Simulation summary

Task: estimate the r2SCAN on HSE06 geometries result for the zirconium–yttrium complex (ZrAl–YAl) in wurtzite AlN in No. 186 (charge 0, spin 1/2, about Cs symmetry, nucleus: Al with 4 N at 1.82 to 1.91 Å, 3.29 Å from the atom with the most spin, mean of 2 alike).
Answer: ²⁷Al C_Q 3.36 MHz and spin density integrated over the atom's Voronoi cell 0.008 electrons

Q: What does PBEsol on HSE06 geometries give for the iridium interstitial (Ir_i) in alpha-Al2O3 in No. 167 (charge +2, spin 1/2, about Ci symmetry, nucleus: Al with 6 O at 1.81 to 1.99 Å, 3.75 Å from the atom with the most spin, mean of 2 alike)?
A: The ²⁷Al C_Q is -4.75 MHz and the spin density integrated over the atom's Voronoi cell is 0.005 electrons.